crystal & space group & case & functional & remark & surface energy [J/m2] & measured \\
\hline
Ge$_{2}$Sb$_{2}$Se$_{5}$ (010) surface & Cm, monoclinic & film 11.2 angstroms in thickness & PBE & doubtful: it includes the strain energy of another functional's geometry & 0.17 & - \\
InScO$_{3}$ (11$\bar{2}$0) surface & R3c, rhombohedral & film 10.8 angstroms in thickness & r2SCAN & doubtful: it includes the strain energy of another functional's geometry & 1.56 & - \\
B2 CoFe & Pm-3m & (110) surface, 11.9 Å film & PBE & doubtful: it includes the strain energy of another functional's geometry & 2.59 & - \\
AgCuBr$_{2}$ (11$\bar{2}$0) surface & R3m, rhombohedral & film 4.2 angstroms in thickness & PET-MAD-S 1.6 (machine-learned potential) & - & 0.11 & - \\
YNbO4 & P2/c & (001) surface, 7.9 Å film & LDA & doubtful: it includes the strain energy of another functional's geometry & 1.37 & - \\
cubic strontium difluoride (111) surface & - & film 16.9 angstroms in thickness & PBEsol & doubtful: it includes the strain energy of another functional's geometry & 0.41 & surface energy 0.356 J/m² (single crystal, (111) face, cleavage) \\
L10 PtZn & P4/mmm & (110) surface, 14.2 Å film & PBE & - & 1.55 & - \\
PtNiGe$_{2}$ (100) surface & Pmn2$_{1}$, orthorhombic & film 3.7 angstroms in thickness & PBE & - & 0.89 & - \\
Ru$_{2}$ZnSi (110) surface & P4/mmm, tetragonal & film 6.2 angstroms in thickness & PBE & doubtful: it includes the strain energy of another functional's geometry & 1.81 & - \\
CdSb$_{2}$ (100) surface & Pna2$_{1}$, orthorhombic & film 11.3 angstroms in thickness & PET-OMAD-S (machine-learned potential) & - & 0.25 & - \\
C14 Laves phase BaMg$_{2}$ (10$\bar{1}$0) surface & - & film 11.2 angstroms in thickness & AM05 & doubtful: it includes the strain energy of another functional's geometry & 0.68 & - \\
InGaNAs (11$\bar{2}$0) surface & P3m1, trigonal & film 7.6 angstroms in thickness & PBE+D3(BJ) & doubtful: it includes the strain energy of another functional's geometry & 0.69 & - \\
CuPt-ordered In$_{0.5}$Ga$_{0.5}$Sb (11$\bar{2}$0) surface & R3m, rhombohedral & film 9.1 angstroms in thickness & WC & doubtful: it includes the strain energy of another functional's geometry & 0.45 & - \\
CrN & P-6m2 & (11-20) surface, 5.3 Å film & PET-OMat-S (machine-learned potential) & - & 2.46 & - \\
α-anhydrous cadmium sulfate (100) surface & Pmn2$_{1}$, orthorhombic & film 6.5 angstroms in thickness & PBEsol & - & 0.38 & - \\
Pd & Fm-3m & (110) surface, 11.0 Å film & vdW-DF-C09 & doubtful: it includes the strain energy of another functional's geometry & 2.33 & Pd (fcc, Fm-3m): mean surface energy 2.1 J/m² \\